When the reaction Ga-O + NH3 → Ga-NH2 + H-O of one molecule with one Ga-O bond in Ga₂O₃ in the amorphous state (final state of the reaction at one typical site: 2.01 Å bond, attacked Ga with 6 O neighbors, leaving O with 3 Ga neighbors, angles to the bond 112° and 136°) is calculated with r²SCAN+rVV10 (remark: a learned potential made the glass; other bonds change too), the separation between the Ga under attack and the departing O is 2.57 Å, the distance between the attacked Ga and the N of the molecule is 1.94 Å, the separation of the migrating hydrogen from the molecule-derived nitrogen is 3.25 Å and the distance between the leaving O and the transferred H is 1.01 Å.